Computed values

Task: estimate the DFT-PBEsol result for a neutral Al-on-Au antisite (4-fold site) in Au4AlP10 in R3m (30-atom cell, from the pure elements).
Answer: formation energy E_f 0.11 eV

Task: estimate the hybrid DFT (HSE06) result for ZrCoZn in P-62m (remark: doubtful: it relaxed to a cell whose proportions differ from the given one's by over 8%).
Answer: volume per atom 15.2 Å^3/atom

Task: estimate the DFT (r2SCAN) result for Y2IrSi2 in C2/m.
Answer: volume per atom 19.6 Å^3/atom

Task: estimate the WC result for the (100) surface plane of BaNbRhAs2 in I-4m2 (10.2 Å film) (remark: doubtful: it includes the strain energy of another functional's geometry).
Answer: surface energy σ 1.38 J m⁻²

Q: What does DFT-PBEsol give for SnSi3C in R3m?
A: The lowest Γ-point phonon frequency excluding acoustic modes (imaginary reported as negative) is 37.18 cm-1.

Q: What does DD-RSH-CAM give for orthorhombic perovskite lead zirconium oxide in Pbam?
A: The calculated largest energy gap near the Fermi level is 4.383 eV and the calculated E_LUMO − E_HOMO is 4.383 eV.

Q: What does DFT (LDA) give for VIrAl2 in Fm-3m?
A: The formation energy from the elements is -0.52 eV/atom.

Task: estimate the r2SCAN+SOC result for the (110) surface of Ta3WMo2 in P4/mmm (9.0 Å film).
Answer: work function 4.73 eV